## AlN(10-10), with one NH2 on each top Al and one H on each top N, Cl atom (bonded to Si; one of 2 alike) of intact adsorbed SiCl4, coverage 1.08 per nm²
r2SCAN ΔSCF on r2SCAN+rVV10 geometries results
remark: its lab check passed, but had no case like this
binding energy E$_{b}$ of the chlorine 2p3/2 level with respect to the vacuum level of the surface without adsorbates (calibrated to one measured line): 202.12 eV

## clean C54-TiSi$_{2}$(001), Cl atom (bonded to Ti of the surface; one of 2 alike) of reacted MoCl5 (split into Cl3Mo (on Si and Ti) and 2 × Cl (on Ti)), coverage = 0.64/nm2
r2SCAN ΔSCF on r2SCAN+rVV10 geometries results
remark: its lab check passed, but had no case like this; the thin slab distorts; the surface is metastable, as it has a lower form; may be in another magnetic state; other products may be lower
Cl 2p3/2 binding energy (referenced to the Fermi level, calibrated to one measured line): 197.71 eV